HSE06 on r2SCAN geometries gives an O atom (bonded to 1 In, 1 Ga and 2 Zn; 3.37 Å from the defect) at an O vacancy holding one H (charge -1; as H on metal; the missing O was bonded to 1 In, 1 Ga and 2 Zn; nearest metals Zn at 1.7 Å, Zn at 1.8 Å, Ga at 1.8 Å, In at 2.6 Å and Zn at 3.3 Å) in a-InGaZnO4 (cooling rate 270 K/ps) (remark: such values missed their lab check; a learned potential made the glass; it may ionize in a larger cell; metals trap two of the electrons, and in HSE06 such forms are almost never as stable as charge +1) a ¹⁷O C_Q of 3.55 MHz.